{"formula": "gas-phase dissociative ionization e⁻ + [InH3]2 → InH3⁺ (as loosely held pieces) + InH3 + 2 e⁻", "xc": "ωB97M-V//ωB97X-D3(BJ)", "remark": "not checked against measurements", "thermochemical reaction threshold ΔE(0 K) [eV]": 10.54}
{"formula": "Al at the Σ3 (111)[1-10] symmetric tilt grain boundary (coherent twin) in fcc Ir", "case": "1.3 solute atoms per nm²", "xc": "RPBE", "remark": "the same calculation in r2SCAN missed its lab check", "min. E_seg, E(most stable segregation site) − E(most stable site in bulk Ir) [eV]": -0.14}